Simulation summary

Compound  Symmetry  Theory  Calculated band gap [eV]
MgPt$_{2}$Zn  #123  r2SCAN  0.0